Calculations on a (001)-oriented surface of Ni4HfP2 [P42/mnm] (5.3 Å thick) with HSE06 yield a density of states within about 0.2 eV of the Fermi level of 0.558 states/eV per atom. Calculations on a freestanding sheet of TaGeTe4 [Cmc21] (1 monolayer) with LDA (remark: doubtful) yield a density of states within about 0.2 eV of the Fermi level of 0.459 states/eV per atom. Calculations on a (110)-oriented surface of CuY3 [P4/mmm] (7.3 Å thick) with PBEsol yield a density of states within about 0.2 eV of the Fermi level of 1.513 states/eV per atom. With AM05, we obtain for a (110)-oriented surface of GaCoRuTa [F-43m] (8.5 Å thick) a density of states within about 0.2 eV of the Fermi level of 0.539 states/eV per atom and a largest spin moment on one atom of 0.001 μB.